According to optB88-vdW//rev-vdW-DF2, the reaction Mo(PhEt)2* → Mo(cyclo[C(CHCH3)CHCHCHCHCH])(PhEt)* + H* on Mo(321) precovered with 7.8 H per nm² (1.67 nm² cell, PhEt: ethylbenzene) (remark: the same calculation in rev-vdW-DF2 missed its lab check on clean surfaces' barriers; an adsorbate's ring lies on the surface, and has nearly left its metal) has a barrier height from the adsorbed reactant to the transition state of 0.66 eV.
At the RPBE//rev-vdW-DF2 level, the loss of one Cl atom from adsorbed RuCl₄ to the Ru(0001) surface, leaving RuCl₃* and Cl*, at a C₂H₅ precoverage of 4.9 per nm² (1.02 nm² cell) (remark: the layer rearranges into a higher form than its reference, and a lower one may exist; the layer has a lower arrangement that the search missed; the barrier may be too high, as the path starts above the reactants' lowest state; the search may have missed a lower arrangement of the layer) shows a barrier height from the adsorbed reactant to the transition state of 0.96 eV.
According to r2SCAN+rVV10//rev-vdW-DF2, the elementary step CHCCHCCH* + * → CHCCHCC* + H* on Ir(100) (remark: the same calculation in rev-vdW-DF2 missed its lab check) has a barrier height from the adsorbed reactant to the transition state of 0.96 eV.
According to optB88-vdW//rev-vdW-DF2, the reaction Rh(C2H4)2(acac)* → Rh(C2H4)(acac)* + C2H4* on Rh(111) precovered with 10.2 H per nm² (1.57 nm² cell, acac: acetylacetonate) (remark: the same calculation in rev-vdW-DF2 missed its lab check on clean surfaces' barriers; DFT didn't follow the whole path) has a barrier height from the adsorbed reactant to the transition state of 0.50 eV and a transition-state energy referenced to the vapour-phase reactant of -1.67 eV.